ferroelectric orthorhombic (Pca2_1) HfO2(001) sandwiched between RhAl(110) electrodes under short-circuit conditions, single-domain slab with 8 cation planes, RhAl in the CsCl structure strained to fit it, atomically abrupt interfaces, polarization measured from the cubic fluorite structure; r2SCAN+rVV10 (remark: not checked against measurements); out-of-plane polarization P_z of the film's central structure, evaluated at zero field with cubic fluorite as the reference 60.1 μC cm⁻²; electric displacement field at the center of the film 61.0 μC cm⁻²; relative change in out-of-plane lattice spacing from bulk to film center at the same in-plane lattice -0.3 %; average out-of-plane polar displacement of cations relative to anions in the bulk 0.29 Å
the product complex of the gas-phase silylation MoO2(acac)2 + Si2H6 → MoO2(SiH3)(acac) + SiH3OC(CH3)(CHC(CH3)(O)), singlet; acac: acetylacetonate; ωB97X-D3(BJ); entropy difference ΔS vs. free reactants (298 K, 1 bar) -152.1 J/(mol K); q_Hirshfeld (first reactant fragment) 0.03 e
bare Mo(110) slab, reaction MoO2(acac)2 → C10H13MoO6* + H* (by C-H scission; MoO2(acac)2 = bis(acetylacetonato)dioxomolybdenum) at a full inhibitor layer of (dimethylamino)trimethylsilane (bound by SiMe3(NMe2) → SiC5H14N* + ½ H2; 2.0 per nm²), less one molecule per cell,, 1.54 nm² supercell, gas pressure 10 Pa; transition-state theory on r2SCAN+rVV10 (remark: not checked against measurements; with estimated vibrations); activation energy for reaction out of the adsorbed state from the Arrhenius equation at 250 °C 0.18 eV; log10 of the first-order pre-exponential factor for reaction of the adsorbed species in s⁻¹ at 250 °C 13.1; common logarithm of the forward reaction rate coefficient (per second, from the adsorbed state) at 250 °C 11.3; log10 of the back-reaction rate constant in s⁻¹ at 250 °C 6.4; log10 of the reaction probability per impingement at T = 250 °C 0.0
bare TiN(100), reaction [C2H3O2]* + Ru(C6H6)(chd) → [C2H3O2]Ru(C6H6)* + chd (Ru(C6H6)(chd) = (benzene)(1,3-cyclohexadiene)ruthenium) at a full inhibitor layer of acetic acid (bound by AcOH → C2H3O2* + ½ H2; 5.6 per nm²), 1.78 nm² cell, gas at 10 Pa; transition-state theory on optB88-vdW//r2SCAN+rVV10 (remark: not checked against measurements; a higher saddle may lie on the way; a spectator ligand has slipped on or left its metal; from a constrained structure, not a true saddle; the constraint may raise the top; with estimated vibrations); base-10 logarithm of the per-site net rate in s⁻¹ at 150 °C, assuming no competing reactions -45.3; base-10 logarithm of the per-site net rate in s⁻¹ at 250 °C, assuming no competing reactions -36.9; base-10 logarithm of the per-site net rate in s⁻¹ at 350 °C, assuming no competing reactions -31.1
amorphous InGaZnO_x (In/Ga/Zn molar ratio 2/1/2), O atom (bonded to 2 In and 2 Zn; to 3 In and 1 Zn without the defect; 2.55 Å from the defect) at interstitial H (charge -1; as H on metal; nearest metals In at 1.8 Å, Zn at 1.8 Å, In at 3.0 Å, Zn at 3.1 Å and Zn at 3.2 Å); DFT (r2SCAN) (remark: such values missed their lab check; a learned potential made the glass; usually not the lowest form at this charge); ¹⁷O quadrupole coupling C_Q (eQV_zz/h) -4.20 MHz; asymmetry parameter η of the electric field gradient tensor 0.47
Si (silicon), germanium-carbon pair (Ge(Si)–C(i)), charge +1, spin 1/2, about Cs symmetry, nucleus: Si with 4 Si at 2.34 to 2.36 Å, 3.31 Å from the atom with the most spin, mean of 2 alike; hybrid DFT (HSE06) (remark: sensitive to the k-mesh; rough, as it's sensitive to the k-mesh; the isotropic part lacks core polarization); isotropic ²⁹Si hyperfine parameter A_iso -26.7 MHz; anisotropic ²⁹Si hyperfine constant b (A∥ = a + 2b) -5.14 MHz
amorphous In-Ga-Zn oxide (In:Ga:Zn = 1:1:2), In atom (with a share of the trapped electrons; neighbours O at 2.19, 2.19, 2.19 and 2.37 Å; nearest metal In at 2.86 Å; 2.92 Å from the defect) at an O vacancy holding one H (charge -1; as H on metal; the missing O was bonded to 1 In and 2 Zn; nearest metals Zn at 1.9 Å, Zn at 2.3 Å, Zn at 2.9 Å, In at 2.9 Å and Zn at 3.3 Å); DFT (r2SCAN) (remark: a learned potential made the glass; it may ionize in a larger cell; metals trap two of the electrons, and in HSE06 such forms are almost never as stable as charge +1; includes a lasting rearrangement of the glass); change in atomic-sphere s occupancy Δn_s (same atom, with the defect minus without) 0.17
the aqueous cleavage of the Si-O bond of Si(C2H5)(OH)2-OSiH3 (a cluster model of a low-k film or a silane's monolayer) by HF2⁻, 3 further explicit waters, etchant at 1 mol/L, associative path; ωB97M-V/C-PCM//B3LYP-D4 (remark: this method missed its lab check); G(reactant complex) − G(separated reactants) at 25 °C 11.5 kJ mol⁻¹; free energy of the Si–F bond-forming transition state TS1 relative to the isolated reactants at 25 °C 63.4 kJ mol⁻¹; Gibbs free energy change for forming the intermediate adduct from the separated reactants at 25 °C 51.6 kJ mol⁻¹; Gibbs energy of the Si–O cleavage/H-transfer transition state TS2 at 25 °C relative to the reactants at infinite separation 60.5 kJ mol⁻¹; free energy of the product complex with respect to the isolated reactants at 25 °C 19.2 kJ mol⁻¹
bare Cu(111) slab, reaction Ru(tmm)(CO)3 → Ru(tmm)(CO)2* + CO* (Ru(tmm)(CO)3 = tricarbonyl(trimethylenemethane)ruthenium) at a full inhibitor layer of aniline (bound by aniline → C6H6N* + ½ H2; 5.4 per nm²), 1.48 nm² supercell, gas pressure 10 Pa; transition-state theory on rev-vdW-DF2//r2SCAN+rVV10 (remark: not checked against measurements; a higher saddle may lie on the way; a surface atom is drawn up, over an unknown barrier; an unconfirmed saddle; the product can fall back, so it assumes a further step that takes 1 s; with estimated vibrations); base-10 logarithm of the per-site net rate in s⁻¹ at 150 °C, assuming no competing reactions -33.5; base-10 logarithm of the per-site net rate in s⁻¹ at 250 °C, assuming no competing reactions -29.6; base-10 logarithm of the per-site net rate in s⁻¹ at 350 °C, assuming no competing reactions -27.0
wurtzite GaN with B on 20.8% of the cation sites, stress-free, one quasi-random Ga38B10N48 cell, lowest unconstrained path found for polarization reversal in 48 formula units; r2SCAN+rVV10; transition-state cell volume normalised by the number of cation sites 20.58 Å³; transition-state c/a ratio 1.669; calculated band-gap energy (at the transition state) 2.71 eV
Σ13 (31-40)[0001] symmetric tilt grain boundary in hcp Hf; RPBE (remark: the same calculation in r2SCAN missed its lab check; may depend on the cell's size; the boundary is a wide layer); grain-boundary energy, γ_GB 0.742 J/m²
a 6-atom Ru cluster on bare TaC(100), unreacted with the surface; RPBE (remark: the same calculation in r2SCAN+rVV10 missed its lab check; a larger cell may hold a lower, longer shape); energy of the heaped or upright form less the flat-lying form 0.07 eV
bixbyite indium(III) oxide, vanadium substituting for indium, ground-state configuration in each charge state; DFT (r2SCAN) (remark: one charge would lose its carrier to a band; not checked against measurements); ε(+1/0) − E_v 1.95 eV; dε(+1/0)/dP, referenced to the VBM 9 meV/GPa; pressure dependence of the (+1/0) level depth below E_C, d(E_C − E_T)/dP 25 meV/GPa
amorphous Ta2O5 surface bearing 4.7 OH groups per nm², reaction Hacac → acac* + H* (by O-H scission; Hacac = acetylacetone (enol)), 1.27 nm² supercell, gas pressure 10 Pa; transition-state theory on optB88-vdW//r2SCAN+rVV10 (remark: r2SCAN+rVV10 missed its lab check on sticking probabilities; one patch of a glass that a learned potential made; the slab has a lower form; with estimated vibrations); common logarithm of the forward reaction rate coefficient (per second, from the adsorbed state) at 250 °C 11.1
gas-phase reaction Cu(Me-amd) + H2O → Cu(OH) + HMe-amd, Me-amd: N,N'-dimethylacetamidinato; ωB97M(2)//PBE0-D3(BJ) (remark: not checked against measurements); reaction enthalpy at 298 K 46.1 kJ mol⁻¹
Ru (ruthenium) in P63/mmc, Au solute atom at the (0001) surface, unreconstructed vicinal (01-19), alternating A/B steps, avg. terrace width 10.5 Å, substitution site: edge Ru of close-packed A step (square microfacet), 1 Au/8.1 Å of step; DFT (PBEsol); vertical distance above the unrelaxed step edge 0.13 Å; signed horizontal distance from the ideal, unrelaxed step edge (downhill positive) -0.01 Å; minimum Au-Ru distance 2.75 Å
the aqueous cleavage of the Si-O bond of SiF3-OSiH3 (a cluster model of SiO2) by H2SO4, 3 further explicit waters, etchant at 1 mol/L, its parts already together, an alternative to the lowest path found, associative path; ωB97M-V/C-PCM//B3LYP-D4 (remark: this method missed its lab check); overall free-energy barrier ΔG‡ (25 °C, largest climb from the reactants or any earlier minimum) 70.6 kJ mol⁻¹
perovskite SrTiO3/LaScO3 (111) superlattice, 3 and 1 cation planes in turn, stress-free, space group P1, pseudocubic axes a ≤ b ≤ c, single domain at 0 K and fixed strain; DFT (PBEsol) (remark: the same calculation in r2SCAN+rVV10 missed its lab check; the cell is polar, so this may be a frozen ferroelectric's response; omits the quantum motion that keeps real SrTiO3 non-polar); mean static dielectric constant ε_0 88.3; static ε_r normal to the layers 89.7; static ε_r (E ∥ a) 88.7; static dielectric tensor component ε_bb 93.2; static dielectric constant along c 83.0
α-aluminum oxide, gallium substituting for aluminum (Ga(Al)), charge +1, spin 1/2, about C1 symmetry, nucleus: Al with 6 O at 1.82 to 2.00 Å, 1.85 Å from the atom with the most spin; PBEsol on HSE06 geometries; ²⁷Al quadrupolar coupling constant -3.26 MHz; local spin population from Voronoi analysis -0.004 electrons
the reaction WBr* + H* → W* + HBr* on Si-terminated tetragonal WSi2(112); harmonic transition-state theory on optB88-vdW//rev-vdW-DF2 (remark: the same calculation in rev-vdW-DF2 missed its lab check on barriers; no saddle was found on the path); log10(k_f/s⁻¹) at 200 °C, per site at unit coverages -16.5; log10(k_f/s⁻¹) at 300 °C, per site at unit coverages -11.1; log10(k_f/s⁻¹) at 400 °C, per site at unit coverages -7.3
loss of one H atom from adsorbed Rh(CH2CHCHCH2) to the Rh(211) surface, leaving Rh(CH2CHCCH2)* and H*; RPBE//rev-vdW-DF2; E_TS − E_IS, with the adsorbed reactant as initial state 0.94 eV
N dopant at the O site of amorphous Ga-Zn-O with cation ratio Ga:Zn = 5:1, O site, first coordination shell in the undefected structure: 3 Ga at 1.84, 1.92, 1.96 Å; DFT (r2SCAN) (remark: a learned potential made the glass; not checked against measurements, and a related check on crystals missed; one site in one model); energy change on filling the oxygen vacancy from ½N2 (charge 0 before and -1 after, Fermi level at the conduction band edge, negative if favourable) -0.93 eV; energy change on filling the oxygen vacancy from ½N2 (charge +2 before and -1 after, Fermi level at the conduction band edge, negative if favourable) -0.73 eV
4H-silicon carbide, selenium substituting for carbon (Se(C)), ground-state configuration in each charge state; hybrid DFT (HSE06) (remark: not checked against measurements); change in defect formation energy at -1.5% volumetric strain under hydrostatic deformation, charge state 0 322 meV; change in defect formation energy at +1.5% volumetric strain under hydrostatic deformation, charge state 0 -316 meV; formation enthalpy change of the defect in charge state 0 with -2% equibiaxial strain in the (001) plane 802 meV; formation enthalpy change of the defect in charge state 0 with +2% equibiaxial strain in the (001) plane -826 meV; change in defect formation energy at -1% strain under uniaxial stress along [100] for charge state 0, most favorable orientation 130 meV; change in defect formation energy at +1% strain under uniaxial stress along [100] for charge state 0, most favorable orientation -182 meV
LaPt in Cmcm, (010)-oriented single crystal, current in the (010) plane at 90° to [100], completely diffuse boundary scattering at the surfaces; r2SCAN + a Boltzmann size-effect model (remark: not checked against measurements; its bulk resistivity comes from a calculation that missed its lab check); 295 K resistivity of a 5 nm-thick film 21.6 micro-ohm cm; 295 K resistivity of a 10 nm-thick film 18.0 micro-ohm cm; 295 K resistivity of a 20 nm-thick film 16.0 micro-ohm cm